According to PBEsol, Al₆EuRu₄Y (P6/mmm, #191) has a magnetization M of 0.6 μB/atom.
According to LDA+U, FeNa₂O₃ (Cmc2₁, #36) has a magnetization M of 0.0 μB/atom.
According to LDA, FeMnNi₃Pd₃ (Pmmm, #47) (+1.6% [010] uniaxial strain) has a magnetization M of 1.2 μB/atom.
At the r2SCAN level, Co₂GeSi (P4/mmm, #123) (+2% [110] uniaxial strain) shows a magnetization M of 0.5 μB/atom.